First-principles data

* diamond cubic Si, hydrogen–iron defect pair (Hᵢ–Feᵢ), charge 0, spin 3/2, about Cs symmetry, nucleus: Si with 4 Si at 2.36 to 2.39 Å and 1 Fe at 2.88 Å, 2.88 Å from the atom with the most spin, mean of 2 alike: r2SCAN on HSE06 geometries net spin on the atom (in its Voronoi cell) 0.000 electrons